Computed values

Calculations on the splitting of a free InFBr₂ molecule into neutral InFBr and Br fragments with PBE0-D3(BJ)//ωB97X-D3(BJ) (remark: not checked against measurements) yield a bond dissociation energy at 0 K of 3.09 eV. With LAK on r2SCAN geometries, we obtain for a Ga atom (neighbours O at 1.82, 1.82 and 1.88 Å; nearest metal In at 3.01 Å; 1.71 Å from the defect) with the most spin in its sphere at an O vacancy (charge +1; the missing O was bonded to 2 In and 2 Ga; nearest metals Ga at 1.7 Å, In at 2.0 Å, In at 2.4 Å, Ga at 2.5 Å and Ga at 3.4 Å) in amorphous In-Ga-O with In:Ga = 1:2 (remark: a learned potential made the glass; this form is never the stable one in HSE06) an integrated s spin density within the atom's PAW sphere of 0.059 electrons, an atomic p spin population (PAW sphere) of 0.094 electrons and a d-orbital spin population in the atom's PAW sphere of 0.011 electrons. Calculations on gaseous Ag(NEtMe) with PBE0-D3(BJ) yield an Ag-N bond distance, center to ligand of 2.069 Å, an IAO atomic charge at the Ag center of 0.43 e and a Q_Bader of the central Ag of 0.39 e. Calculations on SrAuCd (space group Pnma) (r2SCAN structure, axes b < a < c) with r2SCAN + SOC + Boltzmann transport with a constant relaxation time (remark: the same calculation in r2SCAN missed its lab check on Hall coefficients for a constant mean free path) yield an ordinary Hall coefficient R0 at 295 K in a weak field parallel to a (negative for electron-like carriers) of 6.58 ×10⁻¹⁰ m³/C, a weak-field ordinary Hall coefficient at 295 K with the magnetic field along the b axis of -4.40 ×10⁻¹⁰ m³/C, a 295 K low-field ordinary Hall coefficient (B along c, electrons negative, holes positive) of 1.77 ×10⁻¹⁰ m³/C and a direction-averaged ordinary low-field Hall coefficient RH at 295 K (negative for electrons) of 1.32 ×10⁻¹⁰ m³/C. Calculations on a recoiling C atom in SiC (space group F-43m) (bonded to 4 Si, 184-atom cell at 0 K, kicked about 3° off [-1-1-1], 3° from pointing at a bonded neighbour, on a line that passes 0.1 Å from the Si atom 1.9 Å ahead, one trajectory after a recoil of 46.9 eV) with r2SCAN molecular dynamics yield an E_kin of the PKA at 2.46 fs of 34.22 eV, an E_kin of the PKA at 3.31 fs of 19.58 eV, an E_kin of the PKA at 4.78 fs of 0.70 eV, an E_kin of the PKA at 7.37 fs of 9.71 eV, an E_kin of the PKA at 11.27 fs of 13.24 eV and an E_kin of the PKA at 15.88 fs of 12.13 eV. With transition-state theory on r2SCAN+rVV10, we obtain for one NH3 molecule in OH-containing amorphous SiO₂ (OH/Si molar ratio 1/6, cell composition Si₃₆O₇₅H₆) (bottleneck geometry for a single cell: centre to nearest atom of the empty glass 0.6 Å, shortest guest–glass separation H···O 2.01 Å) (remark: not checked against measurements; the glass is a bond-switching model; what the saddle joins is unconfirmed; the barrier is only a lower bound for its path; a lower path may be missing; uncertain by an order of magnitude or more; a real film may be far more permeable) a log₁₀ gas permeability in mol·m/(m²·s·Pa), that cell, dilute limit, 200 °C of -22.5 and a log₁₀ gas permeability in mol·m/(m²·s·Pa), that cell, dilute limit, 400 °C of -20.6. With PBEsol + Kubo-Greenwood, we obtain for Si randomly substituted for Ni in nickel disilicide (NiSi₂) (space group Fm-3m) (Ni-site fraction 9%, overall site fraction 2.9/100, no phonons, direction-averaged) (remark: not checked against measurements) a ρ_res of 40.3 μΩ-cm and a residual resistivity per unit defect concentration of 14 μΩ cm per % of sites. With ωB97M-V//ωB97X-D3(BJ), we obtain for gaseous NbOCl⁻ (quartet, anion of: chlorooxoniobium) (remark: the doublet is spin-contaminated, so the true gap may differ much) an Eel(doublet) − Eel(quartet) of 0.24 eV.